P substituting for Si at the coincidence interface of tetragonal MoSi2(110) with O-terminated α-quartz SiO2(0001), one solute atom per 1.59 nm², matched at 9:7 surface cells, rotated by 19°, SiO2 strained by 4.4% and 4% / DFT (PBEsol) (remark: the same calculation in r2SCAN missed its lab check; an idealized interface, with no sites tried inside the SiO2; the partner has distorted; the conductor would break within itself first; the fracture surfaces are metastable; the bare oxygen-rich face may have a lower form) / free-surface minus interface segregation energy per solute atom (Rice-Wang, negative = embrittling), with the solute on the MoSi2 fracture surface: -1.12 eV
interstitial F at the Σ5 (310)[001] symmetric tilt grain boundary in L12 Al3Sc, one solute atom per 1.06 nm² / DFT (r2SCAN) (remark: not checked against measurements; on the faces it's nearly two separate defects) / ΔW_sep per solute atom (Rice-Wang), solute at the most stable site of either fracture surface, negative for embrittlement: -1.84 eV / Δ(2γ_int), solute at its most stable site on either fracture surface: -0.28 J m-2 / surface segregation energy from an interstitial site in bulk Al3Sc, solute at its most stable site on either fracture surface (negative if bound): -3.31 eV
Ge at the Rh(111)/β-Si3N4(0001) coincidence interface, 1 solute per 1.56 nm², 25:3 surface unit cell match, twist angle 30°, Si3N4 strain 2% and 2% / DFT (PBEsol) (remark: the same calculation in r2SCAN missed its lab check; an idealized interface, with no sites tried inside the Si3N4; the fracture surfaces are metastable; includes a transfer of charge that parted faces wouldn't have) / free-surface minus interface segregation energy per solute atom (Rice-Wang, negative = embrittling), with the solute on the Si3N4 fracture surface: 1.68 eV
Ge substituting for Cu at the (211) twin boundary in θ-CuAl2, one solute atom per 0.74 nm² / DFT (r2SCAN) (remark: not checked against measurements) / ΔW_sep per solute atom (Rice-Wang), solute at the most stable site of either fracture surface, negative for embrittlement: -1.36 eV / Δ(2γ_int), solute at its most stable site on either fracture surface: -0.30 J m-2 / surface segregation energy from a substitutional site in bulk CuAl2, solute at its most stable site on either fracture surface (negative if bound): -1.55 eV
Ru substituting for Ni at the coincidence interface of NiAl(110) with O-terminated α-quartz SiO2(0001), one solute atom per 1.74 nm², matched at 15:8 surface cells, rotated by 30°, SiO2 strained by 2.9% and 0.8% / DFT (PBEsol) (remark: the same calculation in r2SCAN missed its lab check; an idealized interface, with no sites tried inside the SiO2; the partner has distorted; the fracture surfaces are metastable; the conductor would break within itself first; the bare oxygen-rich face may have a lower form) / free-surface minus interface segregation energy per solute atom (Rice-Wang, negative = embrittling), with the solute on the NiAl fracture surface: -0.15 eV
fcc Rh Σ9 (221)[1-10] symmetrical tilt grain boundary with Ag impurity, 0.87 nm² per solute atom / DFT (r2SCAN) (remark: only its sign was checked against measurements; the host has moments that may be an artifact) / ΔW_sep per solute atom (Rice-Wang), solute at the most stable site of either fracture surface, negative for embrittlement: -1.09 eV / Δ(2γ_int), solute at its most stable site on either fracture surface: -0.20 J m-2
Ir-doped Σ3 (112)[1-10] symmetric tilt grain boundary in bcc Mo, 0.73 nm² per solute atom / RPBE (remark: only its sign in r2SCAN was checked against measurements) / ΔW_sep per solute atom (Rice-Wang), solute at the most stable site of either fracture surface, negative for embrittlement: -0.36 eV
Ga at the Mo/TiN coincidence phase boundary, (110) plane of Mo against the Ti-terminated (111) plane of TiN, 1 solute per 0.98 nm², 14:13 surface unit cell match, twist angle 0.8°, TiN strain 0.2% and -2.7% / DFT (r2SCAN) (remark: this method missed its lab check; an idealized interface, with no sites tried inside the TiN) / Rice-Wang change in work of separation per solute atom, solute on the Mo fracture surface (negative if embrittling): -0.81 eV / W_sep(segregated) − W_sep(clean), solute on the Mo free surface: -0.13 J m-2
Hf at the coincidence-site-lattice interface Ru(0001)/β-Si3N4(0001), 1 solute per 1.58 nm², 25:3 surface unit cell match, twist angle 30°, Si3N4 strain 2.6% and 2.6% / RPBE (remark: the same calculation in r2SCAN missed its lab check; an idealized interface, with no sites tried inside the Si3N4; the fracture surfaces are metastable) / Rice-Wang change in work of separation per solute atom, solute on the Ru fracture surface (negative if embrittling): 0.42 eV
interstitial H at the coincidence interface of Al3Sc(111) with O-terminated α-quartz SiO2(0001), 1 solute per 0.87 nm², 3:4 surface unit cell match, twist angle 30°, SiO2 strain 1.7% and 1.7% / DFT (r2SCAN) (remark: this method missed its lab check; an idealized interface, with no sites tried inside the SiO2; the partner has distorted; a lower structure may exist; on the faces it's nearly two separate defects; the conductor would break within itself first; the fracture surfaces are metastable; the bare oxygen-rich face may have a lower form) / free-surface minus interface segregation energy per solute atom (Rice-Wang, negative = embrittling), with the solute on the Al3Sc fracture surface: -0.11 eV / ΔW_sep (solute on the Al3Sc fracture surface): -0.02 J m-2
Co substituting for Al at the coincidence interface of NiAl(110) with Ta-terminated WC-type TaN(0001), one solute atom per 1.51 nm², matched at 13:20 surface cells, rotated by 16.1°, TaN strained by 1.5% and -0.6% / RPBE (remark: the same calculation in r2SCAN missed its lab check; an idealized interface, with no sites tried inside the TaN; the conductor would break within itself first) / free-surface minus interface segregation energy per solute atom (Rice-Wang, negative = embrittling), with the solute on the TaN fracture surface: 1.44 eV
Ti substituting for Si at the coincidence interface of Si-terminated CoSi2(111) with two sheets of graphene, interfacial area of 1.10 nm² per solute, 3:7 surface-cell matching, rotated 10.9°, strains of 0.1% and 0.1% applied to the graphene / RPBE+D4 (remark: the same calculation in r2SCAN missed its lab check; an idealized interface, with no sites tried inside the graphene) / free-surface minus interface segregation energy per solute atom (Rice-Wang, negative = embrittling), with the solute on the CoSi2 fracture surface: 0.03 eV
interfacial Bi at coincident Cu(111)/w-AlN(000-1) (N-terminated), 1 solute per 0.72 nm², 13:9 surface unit cell match, twist angle 13.9°, AlN strain -2.2% and -2.2% / DFT (r2SCAN) (remark: this method missed its lab check; an idealized interface, with no sites tried inside the AlN; the cell's two interfaces act on each other across the thin layer; may depend strongly on the coverage; the fracture surfaces are metastable; the conductor would break within itself first) / Rice-Wang change in work of separation per solute atom, solute on the Cu fracture surface (negative if embrittling): -1.78 eV / W_sep(segregated) − W_sep(clean), solute on the Cu free surface: -0.40 J m-2
Zn substituting for Al at the Σ3 (111)[1-10] symmetric tilt grain boundary in RuAl with the CsCl structure, 0.62 nm² per solute atom / DFT (PBEsol) (remark: not checked against measurements; the fracture surfaces are metastable) / ΔW_sep per solute atom (Rice-Wang), solute at the most stable site of either fracture surface, negative for embrittlement: -0.27 eV
Ag substituting for Ir at the Σ5 (310)[001] symmetric tilt grain boundary in IrAl with the CsCl structure, 0.85 nm² per solute atom / RPBE (remark: not checked against measurements) / Rice-Wang strengthening energy per solute atom (positive = strengthening, negative = embrittling), solute left at its as-cleaved site: -0.91 eV
Cu (fcc) sigma-7 (321)[-111] symmetric tilt grain boundary with Bi solute, 0.96 nm² per solute atom / DFT (PBEsol) (remark: only its sign in r2SCAN was checked against measurements) / Rice-Wang strengthening energy per solute atom (positive = strengthening, negative = embrittling), solute left at its as-cleaved site: -1.26 eV
Cl substituting for Si at the coincidence interface of Si-terminated NiSi2(111) with N-terminated TiN(111), one solute atom per 0.88 nm², matched at 7:12 surface cells, rotated by 10.9°, TiN strained by -2.8% and -2.8% / DFT (PBEsol) (remark: the same calculation in r2SCAN missed its lab check; an idealized interface, with no sites tried inside the TiN; the fracture surfaces are metastable; a lower, rearranged form isn't counted; the conductor would break within itself first) / free-surface minus interface segregation energy per solute atom (Rice-Wang, negative = embrittling), with the solute on the NiSi2 fracture surface: -3.23 eV
arsenic on Si sites in the B20 CoSi(001) / N-terminated TiN(111) coincidence interface, 1 solute per 1.15 nm², 6:15 surface unit cell match, twist angle 0°, TiN strain 1.5% and -2.4% / DFT (PBEsol) (remark: the same calculation in r2SCAN missed its lab check; an idealized interface, with no sites tried inside the TiN; the interface was relaxed in a higher electronic state) / free-surface minus interface segregation energy per solute atom (Rice-Wang, negative = embrittling), with the solute on the CoSi fracture surface: -0.93 eV
fcc Au symmetric tilt Σ5 (310)/[001] GB with C solute, 0.54 nm² per solute atom / DFT (r2SCAN) (remark: only its sign was checked against measurements; may depend strongly on the coverage) / ΔW_sep per solute atom (Rice-Wang), solute at the most stable site of either fracture surface, negative for embrittlement: -0.46 eV / Δ(2γ_int), solute at its most stable site on either fracture surface: -0.14 J m-2
Sb substituting for Si at the coincidence interface of Si-terminated CoSi2(111) with Ta-terminated WC-type TaN(0001), one solute atom per 0.86 nm², matched at 7:12 surface cells, rotated by 10.9°, TaN strained by -2.2% and -2.2% / DFT (r2SCAN) (remark: this method missed its lab check; an idealized interface, with no sites tried inside the TaN; the conductor would break within itself first) / free-surface minus interface segregation energy per solute atom (Rice-Wang, negative = embrittling), with the solute on the CoSi2 fracture surface: -2.19 eV / ΔW_sep (solute on the CoSi2 fracture surface): -0.41 J m-2
O-doped Σ3 (111)[1-10] symmetric tilt grain boundary in bcc Ta, 0.76 nm² per solute atom / DFT (PBEsol) (remark: only its sign in r2SCAN was checked against measurements) / ΔW_sep per solute atom (Rice-Wang), solute at the most stable site of either fracture surface, negative for embrittlement: -0.55 eV
C at the coincidence interface of Ru(0001) with O-terminated α-quartz SiO2(0001), one solute atom per 0.82 nm², matched at 13:4 surface cells, rotated by 13.9°, SiO2 strained by -0.9% and -0.9% / DFT (PBEsol) (remark: the same calculation in r2SCAN missed its lab check; an idealized interface, with no sites tried inside the SiO2; the fracture surfaces are metastable; the bare oxygen-rich face may have a lower form) / Rice-Wang change in work of separation per solute atom, solute on the Ru fracture surface (negative if embrittling): -0.22 eV
Ge at the Σ5 (001) twist GB in fcc Ir, 0.74 nm² per solute atom / DFT (PBEsol) (remark: only its sign in r2SCAN was checked against measurements) / Rice-Wang strengthening energy per solute atom (positive = strengthening, negative = embrittling), solute left at its as-cleaved site: -0.95 eV
P substituting for Mo at the coincidence interface of tetragonal MoSi2(110) with N-terminated WC-type TaN(0001), one solute atom per 0.71 nm², matched at 4:9 surface cells, rotated by 0.1°, TaN strained by 2.8% and 2.5% / DFT (PBEsol) (remark: the same calculation in r2SCAN missed its lab check; an idealized interface, with no sites tried inside the TaN; the fracture surfaces are metastable) / free-surface minus interface segregation energy per solute atom (Rice-Wang, negative = embrittling), with the solute on the MoSi2 fracture surface: -2.69 eV
Si substituting for Al at the IrAl(110)/Ta-terminated WC-type TaN(0001) coincidence interface, 1 solute per 1.14 nm², 9:16 surface unit cell match, twist angle 5.9°, TaN strain -0.4% and -4.2% / DFT (r2SCAN) (remark: this method missed its lab check; an idealized interface, with no sites tried inside the TaN; the host has moments that may be an artifact; the conductor would break within itself first) / free-surface minus interface segregation energy per solute atom (Rice-Wang, negative = embrittling), with the solute on the IrAl fracture surface: -0.26 eV / ΔW_sep (solute on the IrAl fracture surface): -0.04 J m-2
interfacial Mn replacing Al in the CSL-matched Al3Sc(111)/AlN(000-1) interface with N-terminated wurtzite AlN, 1 solute per 1.16 nm², 4:13 surface unit cell match, twist angle 13.9°, AlN strain 3.2% and 3.2% / RPBE (remark: the same calculation in r2SCAN missed its lab check; an idealized interface, with no sites tried inside the AlN; the conductor would break within itself first; the fracture surfaces are metastable) / free-surface minus interface segregation energy per solute atom (Rice-Wang, negative = embrittling), with the solute on the Al3Sc fracture surface: 0.35 eV
(110) twin boundary in monoclinic HfO2 with Zr substituted on a Hf site, charge state 0, single solute atom in a 1.15 nm² boundary cell / DD-PBE0 (remark: not checked against measurements; the cut leaves faces that lie above the crystal's plain ones) / ΔW_sep per solute atom (Rice-Wang), solute at the most stable site of either fracture surface, negative for embrittlement: -0.13 eV
CoSi2(111)/bcc Ta(110) coincidence interface with Si-terminated CoSi2, Cu on a Si site, areal solute density 1/1.22 nm⁻², commensurate 5:8 surface cells, θ = 24.7°, ε(Ta) = 0.5%, -1.5% / RPBE (remark: the same calculation in r2SCAN missed its lab check; an idealized interface, with no sites tried inside the Ta; the conductor would break within itself first) / free-surface minus interface segregation energy per solute atom (Rice-Wang, negative = embrittling), with the solute on the CoSi2 fracture surface: 0.34 eV
Co substituting for Si at the coincidence interface of C54 TiSi2(001) with two sheets of graphene, one solute atom every 0.59 nm², surface cells coinciding 1:4, rotation angle 0.1°, graphene strained -2.8%/-3.4%, a-shortest, c-longest axis setting / r²SCAN+rVV10 (remark: the same calculation in r2SCAN missed its lab check; an idealized interface, with no sites tried inside the graphene; the fracture surfaces are metastable) / free-surface minus interface segregation energy per solute atom (Rice-Wang, negative = embrittling), with the solute on the TiSi2 fracture surface: -0.08 eV / ΔW_sep (solute on the TiSi2 fracture surface): -0.02 J m-2
interstitial C at the coincidence interface of Pnma NiSi(010) with Ta-terminated WC-type TaN(0001), 1 solute per 1.42 nm², 5:19 surface unit cell match, twist angle 7.4°, TaN strain 3.5% and -3% / DFT (r2SCAN) (remark: this method missed its lab check; an idealized interface, with no sites tried inside the TaN; the host has moments that may be an artifact; the conductor would break within itself first) / free-surface minus interface segregation energy per solute atom (Rice-Wang, negative = embrittling), with the solute on the NiSi fracture surface: -0.08 eV
Al-doped Σ3 (111)[1-10] symmetric tilt grain boundary in bcc W, 0.70 nm² per solute atom / RPBE (remark: only its sign in r2SCAN was checked against measurements) / ΔW_sep per solute atom (Rice-Wang), solute at the most stable site of either fracture surface, negative for embrittlement: -0.91 eV
Ru substitutional for Si at the C11b WSi2 (211) twin boundary, 0.85 nm² per solute atom / RPBE (remark: not checked against measurements) / ΔW_sep per solute atom (Rice-Wang), solute at the most stable site of either fracture surface, negative for embrittlement: -0.01 eV